Simulation summary

Calculations on an O atom (of a hydroxyl; neighbours In at 2.22 Å (which has 6 O), In at 2.24 Å (6 O), In at 2.65 Å (6 O); H at 0.974 Å; 0.97 Å from the defect) at interstitial H (charge -1; as a hydroxyl; nearest metals Zn at 2.6 Å, In at 2.7 Å, In at 2.8 Å, Zn at 2.9 Å and In at 3.1 Å) in amorphous In-Zn oxide (In:Zn = 2:1) with DFT-r2SCAN (remark: such values missed their lab check; a learned potential made the glass; it may ionize in a larger cell; metals trap two of the electrons, and in HSE06 such forms are almost never as stable as charge +1) yield a ¹⁷O NMR quadrupolar coupling parameter C_Q of -5.71 MHz and an EFG tensor asymmetry of 0.07.